Task: estimate the DFT (r2SCAN) result for zinc at an interstitial site (Zn_i) in Y3TaN4 (space group Cmmm, No. 65).
Answer: insertion voltage for a single Zn atom -2.69 V, effective volume of one added zinc atom 28.1 Å³ and M_tot(host cell + one Zn atom) − M_tot(host cell) 0.00 μB

Task: estimate the DFT (r2SCAN) result for interstitial Zn in HfNbO4 (space group I41md) (remark: with one Nb atom pushed out of its site).
Answer: insertion voltage for a single Zn atom -1.24 V and effective volume of one added zinc atom 5.2 Å³

Task: estimate the DFT (r2SCAN) result for zinc at an interstitial site (Zn_i) in WCo7 (space group P-6m2, No. 187) (remark: with one Co atom pushed out of its site).
Answer: insertion voltage for a single Zn atom -1.47 V and effective volume of one added zinc atom 26.4 Å³